DFT results

At the PBEsol at r²SCAN's lattice level, Nb on Zr's site next to interstitial H in monoclinic ZrO2 in P21/c (charge -1, C1 symmetry) shows a bond length H-Nb (at the defect) of 1.802 Å.